Simulation summary

crystal & symmetry & method & mean electron effective mass [m_e] \\
\hline
HgGaF5 & Immm & r²SCAN & 0.44 \\
PtPbH6 & R-3m & TASK & 0.38 \\